{"formula": "NaC2O2", "sg": "P21/c", "xc": "r2SCAN (on a learned potential's structures, which DFT didn't relax again where its forces were small, with any size correction from that potential's own relaxations)", "sodium vacancy migration energy [eV]": 0.37}